When rhombohedral FrK(ClO4)2 (R-3m) is calculated with r2SCAN shifted to the HSE06 gap, the refractive index at long wavelengths is 1.56, the electronic permittivity is 2.42, the refractive index at 589 nm is 1.57, the birefringence at long wavelengths is 0.004, the birefringence at 589 nm is 0.004 and the Abbe number is 78.
We ran r2SCAN+rVV10 shifted to the HSE06 gap on hexagonal K6Na3GaP4 (P6_3/mmc) and found that its refractive index at long wavelengths is 2.42, its electronic permittivity is 5.85, its refractive index at 589 nm is 2.86, its birefringence at long wavelengths is 0.259, its birefringence at 589 nm is 0.510 and its onset of direct absorption at 1 per μm is 1.88 eV.
We ran r2SCAN+rVV10 shifted to the HSE06 gap on trigonal Cs2NaRuCl6 (P-3m1) and found that its refractive index at long wavelengths is 1.79, its electronic permittivity is 3.22, its refractive index at 589 nm is 1.91, its birefringence at long wavelengths is 0.031, its birefringence at 589 nm is 0.153 and its onset of direct absorption at 1 per μm is 2.15 eV.
When triclinic C22H18N2O4 (P-1) is calculated with r2SCAN+rVV10 shifted to the HSE06 gap, the refractive index at long wavelengths is 1.85, the electronic permittivity is 3.41, the refractive index at 589 nm is 1.92, the birefringence at long wavelengths is 0.557, the birefringence at 589 nm is 0.648 and the Abbe number is 15.
When monoclinic Li2YbGeO2S2 (C2) is calculated with r2SCAN shifted to the HSE06 gap, the refractive index at long wavelengths is 2.12, the electronic permittivity is 4.49, the refractive index at 589 nm is 2.28, the birefringence at long wavelengths is 0.072, the birefringence at 589 nm is 0.083 and the onset of direct absorption at 1 per μm is 2.53 eV.
When trigonal Y2PoS2 (P-3m1) is calculated with r2SCAN shifted to the HSE06 gap + spin-orbit coupling, the refractive index at long wavelengths is 2.76, the electronic permittivity is 7.62, the refractive index at 589 nm is 3.17, the birefringence at long wavelengths is 0.017, the birefringence at 589 nm is 0.144 and the onset of direct absorption at 1 per μm is 2.21 eV.
When MgHgCd2Se4 (I-42m) is calculated with r2SCAN+rVV10 shifted to the HSE06 gap, the refractive index at long wavelengths is 2.50, the electronic permittivity is 6.25, the refractive index at 589 nm is 2.75, the birefringence at long wavelengths is 0.008, the birefringence at 589 nm is 0.011 and the onset of direct absorption at 1 per μm is 1.63 eV.
We ran r2SCAN+rVV10 shifted to the HSE06 gap on Sr3TaP3O (Pnma) and found that its refractive index at long wavelengths is 2.60, its electronic permittivity is 6.79, its refractive index at 589 nm is 3.12, its birefringence at long wavelengths is 0.365, its birefringence at 589 nm is 0.672 and its onset of direct absorption at 1 per μm is 2.16 eV.